First-principles data

Formula & System & Method & Result \\
\hline
the gas-phase reaction Ni(CO)3(NCMe) → Ni(CO)2(NCMe) + CO & NCMe: acetonitrile & PBE0-D3(BJ) & Ni-C bond length to the leaving ligand in the reactant 1.787 Å; summed Wiberg-Mayer bond order to the departing ligand 0.69; relaxed force constant of the cleaved bond, before cleavage 235 N/m; total Bader charge of the departing ligand in the reactant complex -0.18 e; unrelaxed electronic dissociation energy 172 kJ/mol \\
the gas-phase reaction Ni(CO)3(CNMe) → Ni(CO)3 + CNMe & CNMe: methyl isocyanide & PBE0-D3(BJ) & Ni-C bond length to the leaving ligand in the reactant 1.855 Å; summed Wiberg-Mayer bond order to the departing ligand 0.46; relaxed force constant of the cleaved bond, before cleavage 187 N/m; total Bader charge of the departing ligand in the reactant complex 0.01 e; unrelaxed electronic dissociation energy 170 kJ/mol \\
gas-phase reaction Ni(C5Me5)2 → Ni(C5Me5) + C5Me5 & - & PBE0-D3(BJ) & Ni-C bond length to the leaving ligand in the reactant 2.169 Å; summed Wiberg-Mayer bond order to the departing ligand 0.85; total Bader charge of the departing ligand in the reactant complex -0.40 e; unrelaxed electronic dissociation energy 401 kJ/mol \\